With HSE06+D3, we obtain for Xe in Fm-3m (at 8 GPa) a lattice parameter a of 5.296 Å, a D_calc of 5.871 g/cm³, a nearest-neighbor distance averaged over all atoms of 3.745 Å, a minimum first-shell distance around Xe of 3.745 Å, a maximum first-shell Xe–neighbour separation r_max of 3.745 Å and a volume strain εV of -48.69 %. In experiments on Xe (fcc, Fm-3m) at ambient pressure, a = 6.24 Å (88 K) and the density is 3.77 g/cm³. With HSE, we obtain for antifluorite Rb2O in Fm-3m (at 1.5 GPa) a lattice parameter a of 6.661 Å, a D_calc of 4.201 g/cm³, a nearest-neighbor distance averaged over all atoms of 2.884 Å, a minimum first-shell distance around Rb of 2.884 Å, a maximum first-shell Rb–neighbour separation r_max of 2.884 Å and a volume strain εV of -4.913 %. When Rb2O (Fm-3m) at ambient pressure is measured, the density is 4 g/cm³. When Rb2O (fluorite or antifluorite type, Fm-3m) at ambient pressure is measured, a = 6.754 Å.